Calculated properties

Compound & Symmetry & System & Functional & Remark & Result & experiment \\
\hline
Tl₄Ga₃InSe₈ & P3m1 & +0.5% (0001) biaxial strain & r2SCAN+D3(BJ) & - & a-axis lattice constant 3.977 Å; crystallographic density D_x 6.504 g/cm3; nearest-neighbor distance averaged over all atoms 2.607 Å; minimum distance from In to its nearest neighbors 2.628 Å; distance from In to its farthest first-shell neighbor 2.788 Å; out-of-plane strain ε_⊥ for the (0001) orientation -0.418 % & - \\
Ga3AlNAs3 & R3m & - & PET-MAD-S 1.6 (machine-learned potential) & - & cell volume per atom 19.8 Å3/atom & - \\
NiPt₂ & C2/m & - & r2SCAN & - & magnetization M 0.54 μB/atom & - \\
Mn₃N₂ & I4/mmm & +2% (001) biaxial strain & PBEsol+DMFT & not the ground state & maximum long-time d-shell magnetic moment in the paramagnetic phase 3.698 μB; maximum equal-time d-shell moment 3.871 μB & - \\
Ruddlesden–Popper NiK₂F₄ & - & - & LDA & not the ground state & largest on-site spin moment 1.572 μB & ordered moment 2 μB (NiK2F4 type, for Ni) \\
Pb₂FeTiO₆ & Fm3̄m & - & SevenNet-0 (machine-learned potential) & without LO-TO splitting & highest phonon wavenumber at q = 0 (without LO–TO splitting) 633 cm-1 & - \\
LiPt4PdSb & P4/mmm & - & PET-MAD-S 1.6 (machine-learned potential) & - & heat of formation -0.36 eV/atom & - \\
ZnCaSrP₂ & Cmc2₁ & - & AM05 & - & cell volume per atom 22.9 Å3/atom & - \\